DFT results

r2SCAN gives an O atom (bonded to 1 In and 2 Ga; 3.58 Å from the defect) at an O vacancy (charge +2; the missing O was bonded to 1 In and 2 Zn; nearest metals In at 2.3 Å, Zn at 2.5 Å, Zn at 2.8 Å, Ga at 3.2 Å and Ga at 3.4 Å) in low-density a-InGaZnO4 (ρ = 4.75 g/cm³) (remark: such values missed their lab check; a learned potential made the glass) a quadrupole coupling C_Q of ¹⁷O of 4.34 MHz and a field-gradient asymmetry η of 0.84.